1. tetragonal Sr₂Zn₂BiSbF₂ (P4mm, No. 99): hybrid DFT (HSE06) (remark: doubtful: the cell is unstable against strain in DFT) GH 16.36 GPa, Young's modulus (Voigt–Reuss–Hill average) 43.94 GPa, second-order elastic constant C11 105.6 GPa, second-order elastic constant C12 17.51 GPa, second-order elastic constant C13 30.34 GPa, second-order elastic constant C33 59.99 GPa
2. cubic ZrAl₇ (Fm-3m, No. 225): PET-MAD-S 1.6 (machine-learned potential) GH 47.23 GPa, Young's modulus (Voigt–Reuss–Hill average) 119.1 GPa, second-order elastic constant C11 126.2 GPa, second-order elastic constant C12 61.48 GPa, second-order elastic constant C44 60.87 GPa, Poisson's ratio (Hill) 0.261
3. SrZrV2O8 (P-3m1): PET-MAD-S 1.6 (machine-learned potential) GH 28.40 GPa, Young's modulus (Voigt–Reuss–Hill average) 75.64 GPa, second-order elastic constant C11 132.3 GPa, second-order elastic constant C12 70.15 GPa, second-order elastic constant C13 42.40 GPa, second-order elastic constant C33 110.2 GPa
4. KInO2 (P-3m1): DFT (PBEsol) GH 44.45 GPa, Young's modulus (Voigt–Reuss–Hill average) 115.0 GPa, second-order elastic constant C11 189.6 GPa, second-order elastic constant C12 69.95 GPa, second-order elastic constant C13 27.95 GPa
5. Ba2AgP (R3m): PET-MAD-S 1.6+D3(BJ) (machine-learned potential) GH 13.14 GPa, Young's modulus (Voigt–Reuss–Hill average) 34.10 GPa, second-order elastic constant C11 44.23 GPa, second-order elastic constant C12 20.94 GPa, second-order elastic constant C13 19.61 GPa, second-order elastic constant C33 43.56 GPa
6. tetragonal AgAuCu₂Sn₈ (I4/mmm, No. 139): SevenNet-l3i5 (machine-learned potential) GH 5.26 GPa, Young's modulus (Voigt–Reuss–Hill average) 15.32 GPa, second-order elastic constant C11 82.10 GPa, second-order elastic constant C12 54.49 GPa, second-order elastic constant C13 48.85 GPa, second-order elastic constant C33 69.74 GPa
7. tetragonal BaSr₂SnO (P4/mmm, No. 123): SevenNet-0 (machine-learned potential) GH 20.38 GPa, Young's modulus (Voigt–Reuss–Hill average) 52.69 GPa, highest phonon frequency at q = 0 for the cell used in the calculation 255.3 cm-1, excess enthalpy over a mechanical mixture of Pm-3m Ba₃SnO and Pm-3m Sr₃SnO 13.82 meV/atom, Poisson's ratio (Hill) 0.293, longitudinal sound velocity vl (polycrystalline) 3.735 km s⁻¹
8. trigonal In₂Ga₂S₃Te (P3m1, No. 156): rVV10 GH 15.31 GPa, Young's modulus (Voigt–Reuss–Hill average) 39.37 GPa, second-order elastic constant C11 71.99 GPa, second-order elastic constant C12 22.77 GPa, second-order elastic constant C13 14.62 GPa
9. tetragonal ScCdAg₂ (P4mm, No. 99): SevenNet-0 (machine-learned potential) (remark: doubtful: it relaxed to a cell whose proportions differ from the given one's by over 8%) GH 15.07 GPa, Young's modulus (Voigt–Reuss–Hill average) 42.39 GPa, second-order elastic constant C11 82.61 GPa, second-order elastic constant C12 75.42 GPa, second-order elastic constant C13 69.47 GPa, second-order elastic constant C33 88.25 GPa
10. tetragonal In₂Al₅Sb₇ (I-4m2, No. 119): PET-OMat-S+D3(BJ) (machine-learned potential) GH 24.68 GPa, Young's modulus (Voigt–Reuss–Hill average) 63.54 GPa, second-order elastic constant C11 87.74 GPa, second-order elastic constant C12 23.20 GPa, second-order elastic constant C13 39.07 GPa, second-order elastic constant C33 69.64 GPa
11. rhombohedral Cd₂Zn₅STe₆ (R3m, No. 160): PET-OMat-S (machine-learned potential) GH 17.44 GPa, Young's modulus (Voigt–Reuss–Hill average) 45.69 GPa, second-order elastic constant C11 63.75 GPa, second-order elastic constant C12 28.10 GPa, second-order elastic constant C13 24.13 GPa, second-order elastic constant C33 81.92 GPa
12. monoclinic KRbNa₂ZrS₃Se (Cm, No. 8): DFT (PBEsol) GH 4.35 GPa, Young's modulus (Voigt–Reuss–Hill average) 11.77 GPa, highest phonon frequency at q = 0 for the cell used in the calculation 380.6 cm-1, Poisson's ratio (Hill) 0.353, longitudinal sound velocity vl (polycrystalline) 2.902 km s⁻¹, aggregate shear-wave velocity VS 1.383 km s⁻¹
13. In2Ga3AsP4 (R3m): PET-OMat-S+D3(BJ) (machine-learned potential) GH 36.25 GPa, Young's modulus (Voigt–Reuss–Hill average) 92.65 GPa, second-order elastic constant C11 120.5 GPa, second-order elastic constant C12 42.94 GPa, second-order elastic constant C13 39.00 GPa, second-order elastic constant C33 143.6 GPa
14. monoclinic In₂GaN₃ (Pm, No. 6): SOGGA11 GH 56.03 GPa, Young's modulus (Voigt–Reuss–Hill average) 149.1 GPa, Poisson's ratio (Hill) 0.331, Vickers hardness HV from an empirical formula 8.461 GPa, longitudinal sound velocity vl (polycrystalline) 5.764 km s⁻¹, aggregate shear-wave velocity VS 2.899 km s⁻¹
15. triclinic Cs₃KAg₄O₄ (P1, No. 1): DFT (PBEsol) GH 6.24 GPa, Young's modulus (Voigt–Reuss–Hill average) 17.13 GPa, Poisson's ratio (Hill) 0.373, longitudinal sound velocity vl (polycrystalline) 2.591 km s⁻¹, aggregate shear-wave velocity VS 1.167 km s⁻¹
16. tetragonal BeCuAgSiS₄ (I-4, No. 82): MACE-MPA-0 (machine-learned potential) GH 26.38 GPa, Young's modulus (Voigt–Reuss–Hill average) 70.62 GPa, highest phonon frequency at q = 0 for the cell used in the calculation 500.4 cm-1, excess enthalpy over a mechanical mixture of I-42m BeCu₂SiS₄ and I-42m BeAg₂SiS₄ 21.63 meV/atom, Poisson's ratio (Hill) 0.338, longitudinal sound velocity vl (polycrystalline) 5.309 km s⁻¹
17. rhombohedral FeAuF₆ (R-3, No. 148): DFT (PBEsol) GH 14.69 GPa, Young's modulus (Voigt–Reuss–Hill average) 33.63 GPa, second-order elastic constant C11 32.60 GPa, second-order elastic constant C12 -5.51 GPa, second-order elastic constant C13 15.49 GPa, second-order elastic constant C33 47.09 GPa
18. monoclinic Mg₃SSeTe (Cm, No. 8): SevenNet-0 (machine-learned potential) GH 16.30 GPa, Young's modulus (Voigt–Reuss–Hill average) 43.34 GPa, Poisson's ratio (Hill) 0.330, longitudinal sound velocity vl (polycrystalline) 4.536 km s⁻¹, aggregate shear-wave velocity VS 2.287 km s⁻¹, θD from the mean sound velocity 252.4 K
19. orthorhombic ZrNb₃CN₃ (Amm2, No. 38): PET-OMAD-S (machine-learned potential) GH 143.4 GPa, Young's modulus (Voigt–Reuss–Hill average) 364.7 GPa, Poisson's ratio (Hill) 0.271, longitudinal sound velocity vl (polycrystalline) 7.559 km s⁻¹, aggregate shear-wave velocity VS 4.236 km s⁻¹, θD from the mean sound velocity 631.0 K
20. Ti3Mo3C4N2 (P4mm): PET-OMAD-S (machine-learned potential) GH 140.9 GPa, Young's modulus (Voigt–Reuss–Hill average) 362.0 GPa, second-order elastic constant C11 465.4 GPa, second-order elastic constant C12 245.6 GPa, second-order elastic constant C13 138.8 GPa, second-order elastic constant C33 550.1 GPa
21. cubic MgTlBi (F-43m, No. 216): WC GH 15.45 GPa, Young's modulus (Voigt–Reuss–Hill average) 40.60 GPa, second-order elastic constant C11 69.73 GPa, second-order elastic constant C12 19.81 GPa, second-order elastic constant C44 11.09 GPa
22. TaWTi2C4 (R3m): PET-OMAD-S (machine-learned potential) GH 162.2 GPa, Young's modulus (Voigt–Reuss–Hill average) 407.5 GPa, second-order elastic constant C11 485.6 GPa, second-order elastic constant C12 152.8 GPa, second-order elastic constant C13 195.5 GPa, second-order elastic constant C33 445.6 GPa
23. trigonal Ti₃Ta₃C₄Si₂ (P3m1, No. 156): PET-OMAD-S (machine-learned potential) GH 121.1 GPa, Young's modulus (Voigt–Reuss–Hill average) 303.4 GPa, second-order elastic constant C11 327.7 GPa, second-order elastic constant C12 115.4 GPa, second-order elastic constant C13 156.9 GPa, second-order elastic constant C33 330.0 GPa
24. rhombohedral In₇As₄Sb₃ (R3m, No. 160): PET-OMat-S+D3(BJ) (machine-learned potential) GH 19.32 GPa, Young's modulus (Voigt–Reuss–Hill average) 50.98 GPa, second-order elastic constant C11 77.69 GPa, second-order elastic constant C12 34.49 GPa, second-order elastic constant C13 28.20 GPa, second-order elastic constant C33 86.25 GPa